DFT results

## •N≡Ga3 center near the interface of Al2O3 on GaN(0001), 1.1 Å into the GaN from interface 2, the N face, (000-1), of GaN against Al2O3, total charge +1, reaction: among the atoms of N-H + H on an anion, a step that breaks N-H and O-H and forms N-H, Al-O and O-H
r²SCAN results
remark: one path at one site in one model; a more direct path may be much lower; the reactants have a lower arrangement; not checked against measurements
E_a (forward): 0.85 eV